[HSE06 + SOC] chalcopyrite SnCdAs2 (I-42d): minimum electron effective mass m*e,min over all directions = 0.024 m0, me* (heaviest direction) = 0.031 m0, me* (DOS) = 0.024 m0, CB effective density of states at 300 K = 9.1e+16 cm^-3, effective mass of holes = 0.34 m0, minimum hole effective mass over all directions = 0.24 m0; vs measured: electron mass 0.02 m_e (chalcopyrite, magnetic susceptibility), hole mass 0.1 m_e (single crystal, approximate value, galvanomagnetic measurements)
[hybrid DFT (HSE06)] infinite-layer CuSrO2: minimum electron effective mass m*e,min over all directions = 0.52 m0, me* (DOS) = 2.1 m0, CB effective density of states at 300 K = 7.5e+19 cm^-3, effective mass of holes = 0.65 m0, minimum hole effective mass over all directions = 0.44 m0, m*_DOS,h = 3.4 m0
[HSE06 + SOC] CuBaN (C2/c): minimum electron effective mass m*e,min over all directions = 0.24 m0, me* (heaviest direction) = 0.48 m0, me* (DOS) = 0.31 m0, CB effective density of states at 300 K = 4.3e+18 cm^-3, effective mass of holes = 1.3 m0, minimum hole effective mass over all directions = 0.85 m0
[HSE06 + SOC] Bi2AlLiRb2 (Ibam): minimum electron effective mass m*e,min over all directions = 0.078 m0, me* (heaviest direction) = 0.11 m0, me* (DOS) = 0.084 m0, CB effective density of states at 300 K = 6.1e+17 cm^-3, effective mass of holes = 0.34 m0, minimum hole effective mass over all directions = 0.22 m0